At the r²SCAN level, interstitial Cl in rock-salt InAs in Fm-3m (remark: with one As atom pushed out of its site) shows a partial atomic volume of a single added Cl atom of 46.6 Å³.

At the r2SCAN+rVV10 level, the Cl interstitial in BiIn$_3$Te$_2$ in I4/mmm shows a partial atomic volume of a single added Cl atom of 44.3 Å³ and a ΔM$_{tot}$ of the cell on adding one Cl atom of 0.00 μ_B.